Calculated properties

| Crystal | Symmetry | Case | Functional | Result |
|---|---|---|---|---|
| TiIrCoAl | F-43m | Ni substituting for Ir, 1 in 8 | r2SCAN | density of states within about 0.4 eV of the Fermi level 0.298 states/eV per atom; spin polarisation near the Fermi level 90.77 %; net spin moment of the cell 9 μB; largest spin moment on one atom 1.317 μB |
| intermetallic SrY₃Zn₄ | P4/mmm | V(Y)⁰ (site 2 of 3), 32-atom cell | r2SCAN+SOC | density of states within about 0.4 eV of the Fermi level 0.703 states/eV per atom |